DFT results

Crystal; Symmetry; Case; Functional; Remark; Result
Ca2 Ge4 In1 La2 Sn1; #10; -; hybrid DFT (HSE06); -; DOS within ~0.4 eV of EF 0.281 states/eV per atom
ordered In0.25Ga0.25Al0.5N; #12; neutral missing nitrogen atom (VN) (next to 3 Al, 2 Ga and 1 In), relative to the pure elements, supercell of 32 atoms; hybrid DFT (HSE06); doubtful: it includes the strain energy of another functional's geometry; defect formation enthalpy ΔHf 3.8 eV
stannite-type Zn2CuGaSe4; -; -; DFT (PBEsol); -; "G_VRH 29.46 GPa; VRH Young's modulus 77.31 GPa; c11 93.02 GPa; c12 56.43 GPa; c13 56.35 GPa; c33 93.14 GPa"
ordered Hf0.25Ti0.75MoC2; #10; neutral missing carbon atom (VC) (site 1 of 3), relative to the pure elements, supercell of 32 atoms; DFT (PBEsol); -; defect formation enthalpy ΔHf -0.3 eV
S1 Sn1 Te1; #160; neutral antisite tin on the tellurium sublattice (SnTe) (3-fold site), relative to the pure elements, supercell of 24 atoms; DFT (r2SCAN); -; defect formation enthalpy ΔHf 0.3 eV
K2 Pt1(311) surface; #225; film thickness 11.3 Å; HISS; doubtful: it includes the strain energy of another functional's geometry; γ_surf 0.4 J m⁻²
Au1 O4 P1; #15; tin-for-gold substitution (SnAu), 1 out of 6; HISS; -; "calculated largest spacing between adjacent energy levels near the Fermi level 3.254 eV; calculated HOMO-LUMO gap 3.254 eV; net μ_spin per cell 1 μB; maximum local spin moment 0.584 μB"
Ge2 Ru1 Zr2(100) surface; #127; film thickness 6.4 Å; hybrid DFT (HSE06); -; work function 4.0 eV
Al1 Ga2 Te3; #12; neutral xenon interstitial (Xe_i), supercell size: 36 atoms; r2SCAN+D3(BJ); -; maximum change in position of a host atom 1.398 Å
C1 Ge2 Si7; #160; -; DFT (r2SCAN); -; volume per atom 19 Å^3/atom
Sn3Si4Ge7; R3; Sb substituting for Ge (site 2 of 3), 1 in 14; DFT (r2SCAN); -; "cell parameter a 10.92 Å; cell length c 10.11 Å; average bond length at the dopant site (4 nearest neighbors) 2.653 Å; volumetric strain based on volume per atom 2.974 %"
Hf1 Ir1 Sb1; #111; -; hybrid DFT (HSE06); -; calculated band gap 0.0 eV
F6 K2 Zr1(010) surface; #15; film thickness 11.4 Å; r2SCAN+SOC; -; γ_surf 0.3 J m⁻²
ScPdAg; Cmcm; (010) surface, 13.7 Å film; DFT (r2SCAN); -; work function 4.1 eV
ordered Ba0.25Sr0.5Ca0.25Zr0.5Ti0.5O3; #160; -; DFT (r2SCAN); -; reciprocal of the direction-averaged inverse hole effective mass 1.396 m₀
Mo5 Ta7 W4; #215; -; DFT (LDA); doubtful; refractive index at 193 nm 0.940
Mg5 P1 Rh6; #12; nickel-for-rhodium substitution (NiRh) (13-fold site), 1 out of 12; optB86b-vdW; doubtful: it includes the strain energy of another functional's geometry; substitutional energy 0.5 eV
F1 K1 Se2 Zr1; #11; -; HISS; -; calculated lowest direct band-gap energy E_dir 2.340 eV
Hf2 Se2 Te4 Ti1; -; bromine-for-tellurium substitution (BrTe) (next to 3 Hf) in a sheet, 1 out of 12; DFT (r2SCAN); doubtful; work function 4.9 eV
Sc2Rh5P2; P4/mmm; neutral B interstitial, 36-atom cell, from the pure elements; hybrid DFT (HSE06); doubtful: it includes the strain energy of another functional's geometry; defect formation enthalpy ΔHf 0.8 eV
CsCo2Se2; I4/mmm; I substituting for Se, 1 in 10; PET-OMat-S (machine-learned potential); -; substitutional energy 1.2 eV
ordered In0.25Ga0.75P0.25As0.75; #25; lead-for-gallium substitution (PbGa) (next to 3 As and 1 P), 1 out of 12; DFT (LDA); -; calculated HOMO-LUMO gap 0.000 eV
TaNbPd; P4/nmm; (100) surface, 6.5 Å film; r2SCAN+SOC; -; work function 3.9 eV
Hf2CrN3; Immm; (010) surface, 8.9 Å film; HSE12s; doubtful: it includes the strain energy of another functional's geometry; γ_surf 1.2 J m⁻²